r²SCAN predicts that TiAl₅ [Cm] has an intrinsic resistivity at 300 K of 13 μΩ·cm. r²SCAN-L predicts that Li₂SiSe₃ [Imm2] (remark: doubtful: it includes the strain energy of another functional's geometry) has an enthalpy of formation of -0.9 eV atom⁻¹. MS2 gives Rb2LiAlF6 [P-3m1] an effective mass of electrons of 0.54 m_0. r²SCAN gives L12 TiCo₃ (under biaxial strain of -3.6% in the (111) plane, other dimensions fixed) (remark: doubtful; without LO-TO splitting) a highest phonon wavenumber at q = 0 (without LO–TO splitting) of 350 cm^-1. MVS predicts that TaPdGe [P6₃mc] has a N(E) within ~0.2 eV of E_F of 0.595 states/eV per atom. PBEsol+D3(BJ)-ATM gives CaCdAsH [P63mc] a Θ_D (elastic) of 335.7 K. GGA-PBEsol predicts that ordered K₀.₅Na₀.₅CN [Pmc2₁] has a static k value of 3. r²SCAN predicts that ordered In₀.₇₅Ga₀.₂₅P₀.₇₅As₀.₂₅ [Cm] (biaxial ε_∥ = +1.2%, (001) plane) (remark: without LO-TO splitting) has a highest phonon wavenumber at q = 0 (without LO–TO splitting) of 341 cm^-1. r²SCAN gives Pd₂CuAl [P4/mmm] an enthalpy of formation of -0.6 eV atom⁻¹. r²SCAN gives GaPS₂Se₂ [P1] a static k value of 8. LDA gives TiTaNi₂Al₄ [Pmm2] a N(E) within ~0.2 eV of E_F of 0.720 states/eV per atom. HSE predicts that KBaSb [F-43m] has a computed smallest direct gap of 1.962 eV. r²SCAN predicts that Pb₃Sn₂SeTe₄ [I4mm] (at 3 GPa) has a lattice parameter along the a axis of 4.442 angstrom, a unit-cell edge length c of 31.37 angstrom, a volumetric mass density of 7.771 g/cc, a nearest-neighbor distance averaged over all atoms of 3.089 angstrom, a minimum distance from Pb to its nearest neighbors of 3.081 angstrom and a d_max from Pb to its first coordination shell of 3.242 angstrom. GGA-PBEsol predicts that Li₂ZrP₂ [P-3m1] has a c33 of 112.2 GPa, a c44 of 52.07 GPa, a polycrystalline Poisson's ratio ν (Hill average) of 0.212, a longitudinal wave velocity of the polycrystalline aggregate of 6.368 km s⁻¹, an isotropic aggregate V_S of 3.850 km s⁻¹ and a Θ_D (elastic) of 497.6 K. r²SCAN gives AlGeTe₂ [R-3m] (remark: without LO-TO splitting) a highest phonon wavenumber at q = 0 (without LO–TO splitting) of 236 cm^-1. PET-MAD-S 1.6 (machine-learned potential) gives Cs3In2I5 [C2/m] a cell volume per atom of 51 Å3/atom. GFN1-xTB (tight binding) gives Mo3S5Se [R3] (remark: doubtful: it relaxed to a cell whose proportions differ from the given one's by over 8%) a K_0 of 48 GPa. r²SCAN predicts that FrKF₂ [R-3m] has a static k value of 8. PET-MAD-S 1.6 (machine-learned potential) predicts that ordered Hg₀.₄Zn₀.₆S₀.₆Te₀.₄ [R3m] has a lowest zone-centre optic mode frequency (negative when imaginary) of 20.63 cm^-1. HSE predicts that famatinite In₀.₂₅Ga₀.₇₅As (at 6 GPa) has a computed band gap E_g of 1.5 eV. When In0.25Ga0.75As (alloy, F-43m) is measured, the band gap is 1.18 eV (film, strained on GaAs, optical measurement). r²SCAN gives WAl [P63/mmc] (on the lattice of TaAl) a nearest-neighbor distance averaged over all atoms of 2.856 angstrom and an average W-site bond length (12 nearest neighbors) of 2.889 angstrom. r²SCAN gives KScSSe [P3m1] (remark: doubtful: the cell is unstable against strain in DFT) a c11 of 77.96 GPa, a c12 of 26.80 GPa, a c13 of 22.42 GPa, a c33 of 101.4 GPa and a c44 of -26.07 GPa. optB88-vdW gives ellisite (Tl₃AsS₃) [R3m] (remark: doubtful: it includes the strain energy of another functional's geometry) an enthalpy of formation of -0.4 eV atom⁻¹. PET-MAD-S 1.6+D3(BJ) (machine-learned potential) gives TeSe₂ [C2] (remark: doubtful: it relaxed to a cell whose proportions differ from the given one's by over 8%; without LO-TO splitting) a highest phonon wavenumber at q = 0 (without LO–TO splitting) of 210 cm^-1.